Calculated properties

formula; symmetry; system; functional; remark; result; observed
gas-phase IrO2Br2 fragmenting into IrOBr2 and atomic oxygen; -; -; B2GP-PLYP-D3(BJ)//ωB97X-D3(BJ); "not checked against measurements; spin-contaminated"; bond cleavage energy at 0 K 3.17 eV; -
amorphous InGaZnO4 (a-InGaZnO4); -; "O atom (bonded to 2 Ga and 1 Zn; 3.49 Å from the defect) at an O vacancy (charge 0; the missing O was bonded to 1 In, 1 Ga and 2 Zn; nearest metals In at 1.7 Å, Ga at 1.7 Å, Zn at 2.4 Å, Zn at 2.8 Å and In at 3.6 Å)"; DFT (r2SCAN); "not checked against measurements; a learned potential made the glass; with the core hole its sign may differ"; "initial-state chemical shift of the O 1s binding energy from its mean in the defect-free film -0.07 eV; O 1s binding energy shift in the initial-state approximation, relative to the same atom without the defect -0.27 eV"; -
c-Si; -; Fe(i); DD-RSH-CAM; "a lower state may be missing; a less sure level; not converged with the cell's size; a charge may not be stable; this method missed its lab check on levels"; "zero-phonon line energy E_ZPL for capture of an electron by the defect with charge +2 0.87 eV; reorganisation energy λ for electron capture by a centre of charge +2 0.06 eV; luminescence peak if a centre of charge +2 captures an electron radiatively 0.81 eV; PL band width W(300 K) for electron capture by the +2 state 0.13 eV"; -
a-InGaZnO (In:Ga:Zn = 1:2:1); -; O atom (bonded to 3 Ga at 1.83 to 1.95 Å), defect-free, melt-quenched sample 3; LAK on r2SCAN geometries; "such values missed their lab check; a learned potential made the glass"; electric quadrupole coupling constant C_Q of the O-17 nucleus 6.63 MHz; -
interstitial F at the coincidence interface of tetragonal MoSi2(110) with Ti(0001); -; 0.71 nm² of interface per solute atom, supercell with 4:9 surface cells, rotation angle 0.1°, in-plane strains in Ti of 2.8% and 2.5%; RPBE; "the same calculation in r2SCAN missed its lab check; an idealized interface, with no sites tried inside the Ti; the conductor would break within itself first"; Rice-Wang change in cleavage work per impurity atom (negative when embrittling), impurity left on the Ti side of the cleaved interface -2.40 eV; -
the reaction CH3N(CH3)CH2CHN(CH3)CH3* + O* → CH3N(CH3)CH2CN(CH3)CH3* + OH* on Ni(111); -; -; harmonic transition-state theory on rev-vdW-DF2; this method missed its lab check on barriers; "log10 of the forward rate coefficient in s⁻¹ per surface site at 200 °C, for unit coverages of the reactants 1.3; log10 of the forward rate coefficient in s⁻¹ per surface site at 300 °C, for unit coverages of the reactants 3.5; log10 of the forward rate coefficient in s⁻¹ per surface site at 400 °C, for unit coverages of the reactants 5.0; log10 of the reverse rate constant in s⁻¹ at 300 °C, per site at unit coverages 2.3"; -
beta-Ga2O3; -; Co(Ga), charge +1, spin 1/2, on the Ga site with 6 O at a mean 2.00 Å, about Cs symmetry, nucleus: O with 1 Co at 1.87 Å and 2 Ga at 1.87 to 1.99 Å, 1.87 Å from the atom with the most spin, mean of 2 alike; DD-PBE0 on HSE06 geometries; the sign means little, as η is near 1; ¹⁷O quadrupole coupling constant 6.88 MHz; -
gas-phase ion-pair formation e⁻ + AlMe2(NMe3) → AlMe(NMe3)⁺ + CH3⁻ + e⁻; -; -; PBE0-D3(BJ)//ωB97X-D3(BJ); not checked against measurements; thermochemical reaction threshold ΔE(0 K) 8.30 eV; -
AlI3(a) → AlI2(a) + I(a) on RhAl(110)-Al/Rh; -; -; rev-vdW-DF2; "this method missed its lab check; it probably has a faster way to split; no saddle, as the path falls straight to the products; the top lies below the separated reactants or products"; "energy of the highest point on the proposed path relative to the adsorbed reactant -0.09 eV; apparent barrier along the proposed path, referenced to the gas-phase reactant -3.16 eV"; -
tetragonal TaAs; I4_1md; isolated [100] wire in vacuum, 0.44 nm in diameter,, 3 atoms per unit cell, composition TaAs2; DFT (r2SCAN); "the relaxation wasn't fully converged; magnetic here, unlike the bulk, perhaps spuriously"; "mean relative bond-length change Δd/d0 on relaxing the ideal bulk-truncated structure -3.3 %; maximum wire width measured from nucleus to nucleus 2.6 Å"; -
[InF3(OH)(H2O)2]⁻(aq) → [InF3(OH)(H2O)]⁻(aq) step (octahedral → TBP, both in the singlet state); -; reaction balanced with liquid water; ωB97M-V/SMD//B3LYP-D4 with no outer waters; not checked against measurements; ΔG⦵ at 25 °C 5.4 kJ/mol; -
hexagonal LiIr; P-6m2; -; DFT (r2SCAN); not checked against measurements; "ballistic conductance per unit area across the (0001) plane 0.0720 ×10¹⁵ S/m²; ballistic conductance per unit area across the (10-10) plane 1.16 ×10¹⁵ S/m²; ballistic conductance per unit area across the (11-20) plane 1.22 ×10¹⁵ S/m²; ballistic conductance per unit area across the (10-11) plane 1.02 ×10¹⁵ S/m²; orientation-averaged ballistic conductance per unit area 0.937 ×10¹⁵ S/m²"; -
NH2NH adsorbed on F-precovered Ir(111) with 13.6 F atoms per nm²; -; surface cell area 1.03 nm²; rev-vdW-DF2; -; "net QTAIM charge on the adsorbate 0.76 e; adsorbate-induced work function change -1.65 eV; upper end of the adsorbate's harmonic vibrational spectrum 3406 cm-1"; -
dissociation of adsorbed CCCC into 2 adsorbed C2 on Mo(110); -; -; rev-vdW-DF2; not checked against measurements; reaction energy at infinite separation of the adsorbed species -0.94 eV; -
hexagonal BaPdAs; P-6m2; geometry optimized at the r²SCAN level; r2SCAN + Boltzmann transport with a constant mean free path; "this method missed its lab check; without dispersion, so weakly bound layers or chains may lie too far apart; so anisotropic that a polycrystal's value can lie far from the mean"; "initial slope dρ_H/dB of the ordinary Hall resistivity for B ∥ a at 295 K (negative if electron-like) 8.36 ×10⁻¹⁰ m³/C; ordinary Hall coefficient R0 in the low-field limit (T = 295 K, H ∥ c, negative for electrons) 5.24 ×10⁻¹⁰ m³/C; direction-averaged ordinary low-field Hall coefficient RH at 295 K (negative for electrons) 7.32 ×10⁻¹⁰ m³/C"; -
reaction CH3C(C)C(C)CH* + O* → CH2C(C)C(C)CH* + OH* on the Ru(10-11) surface; -; -; optB88-vdW//rev-vdW-DF2; "the same calculation in rev-vdW-DF2 missed its lab check; the barrier may be too low, as DFT didn't follow the whole path"; activation energy relative to the separately adsorbed reactants 1.29 eV; -
NaCu4S4; P-3m1; -; DFT (r2SCAN); -; "length of lattice vector a 3.796 Å; length of lattice vector c 12.084 Å"; a = 3.83, c = 12.07 Å
zinc-blende AlP; F-43m; Zn on Al's site, charge -1, no free-carrier scattering, 1e20 defects/cm³; HSE06 (partly with r2SCAN force constants) + T-matrix and Boltzmann transport; "the same calculation in r2SCAN missed its lab check on dopants that give free carriers; the defect's scattering is probably a little low"; "average phonon-defect scattering rate at 1 THz 0.098 ns⁻¹; average phonon-defect scattering rate at 1.5 THz 0.75 ns⁻¹; average phonon-defect scattering rate at 2 THz 4.9 ns⁻¹; average phonon-defect scattering rate at 3 THz 190 ns⁻¹; average phonon-defect scattering rate at 4 THz 74 ns⁻¹; average phonon-defect scattering rate at 6 THz 66 ns⁻¹"; -
amorphous TiO2 surface bearing 4.1 OH groups per nm²; -; "reaction [C4H12NSi]* + Ru(tmm)(CO)3 → [C4H12NSi]Ru(tmm)(CO)2* + CO (Ru(tmm)(CO)3 = tricarbonyl(trimethylenemethane)ruthenium) at a full inhibitor layer of bis(dimethylamino)dimethylsilane (bound by SiMe2(NMe2)2 + H* → SiC4H12N* + C2H7N; 2.0 per nm²), 1.46 nm² supercell"; r2SCAN+rVV10; "an unconfirmed saddle; one patch of a glass that a learned potential made"; "reacting Ru-N distance at the transition state 2.92 Å; reacting Ru-C distance at the transition state 2.69 Å"; -
a free-standing (100) film of 6 cation layers cut from polar orthorhombic (Pca21) HfO2; -; polar axis c, at +1.5% biaxial strain, bare; r2SCAN+rVV10; "not checked against measurements; it may have no barrier to the lower form; only metastable"; "ECN of cation layer 1 from each surface, averaged over the two sides 4.9; ECN of cation layer 2 from each surface, averaged over the two sides 6.1; ECN of cation layer 3 from each surface, averaged over the two sides 6.5"; -
CsCl-type RuAl; -; geometry optimized at the r²SCAN level; LAK + Boltzmann transport with a constant mean free path; the same calculation in r2SCAN missed its lab check; "effective carrier density derived from the magnitude of the averaged Hall coefficient at 295 K 4.40 ×10²² cm⁻³; μH/λ at 295 K (mean free path λ in nm) 2.54 cm2/V·s"; -
NaCl-type GaN with 12.5% Zn and 12.5% Si substitution on the cation sublattice; -; stress-free, Ga36Zn6Si6N48 SQS supercell, one configuration; HSE06 on r2SCAN+rVV10 geometries; this method missed its lab check; theoretical band gap Eg (counting any defect levels) 1.7 eV; -
an adlayer of NH2 on Rh(211); -; 1.07 nm² cell; r2SCAN+rVV10//rev-vdW-DF2; "lies above a mixture of thinner and denser layers in rev-vdW-DF2; the slab's lower magnetic state isn't used"; integral formation energy per adsorbate at 16.9 nm⁻², NH3(g)/H2(g) references 0.33 eV; -
alpha-Al2O3; R-3c; H(i)-Cl(O), charge +1, spin 1/2, about C1 symmetry, nucleus: O with 4 Al at 1.84 to 1.98 Å and 1 H at 2.01 Å, 2.01 Å from the atom with the most spin; hybrid DFT (HSE06); this charge is never the stable one; "smallest-magnitude principal value of the ¹⁷O hyperfine tensor -26.2 MHz; ¹⁷O A-tensor eigenvalue of intermediate magnitude -26.3 MHz; largest-magnitude principal value of the ¹⁷O hyperfine tensor -53.7 MHz; core-polarisation term of the isotropic ¹⁷O HFCC 6.77 MHz"; -